Calculated properties

MACE-MPA-0 (machine-learned potential) predicts that Pd5CaSe (space group P4/mmm, No. 123) has a min. optical phonon freq. at Γ (imag. as negative) of 77.12 1/cm.